Calculations on gaseous MoF5(NHMe) (name: pentafluoro(methylamido)molybdenum) with PBE0-D3(BJ)//ωB97X-D3(BJ) (remark: not checked against measurements; the ion is at best metastable) yield an adiabatic ionization potential of 9.64 eV.
Calculations on the reaction In(HCOO)2* + F* → In vacancy + InF(HCOO)2(g) at a top In atom (originally bonded to 6 F) on InF3 surface with (01-12) orientation (1.17 nm² cell) with ωB97M-V//r²SCAN+rVV10 (remark: not checked against measurements; a state may be metastable) yield an etch product desorption energy of 4.63 eV.
With LAK on r²SCAN geometries, we obtain for SiGe (F-43m) with Tl replacing 3.12% of the Si atoms (7.3×10²⁰ cm⁻³) (ordered alloy, periodic array of neutral dopants, at the undoped r2SCAN lattice, no spin-orbit coupling) (remark: the same calculation in HSE06 missed its lab check; the mass is rough, as the band is strongly mixed) an optical m* for p-type carriers of 0.350 m_0 and a Drude plasma frequency of 1.70 eV.
With ωB97M-V//PBE0-D3(BJ), we obtain for the gas-phase reaction ZrMe(NMe2)3 → Zr(NMe2)3 + Me (remark: not checked against measurements) a bond dissociation energy at 298 K (as an enthalpy) of 314.2 kJ mol⁻¹, a ΔG_rxn at 298 K and 1 bar of 269 kJ mol⁻¹, a ΔG_rxn at 500 K and 1 bar of 238 kJ mol⁻¹ and a ΔG_rxn at 700 K and 1 bar of 206 kJ mol⁻¹.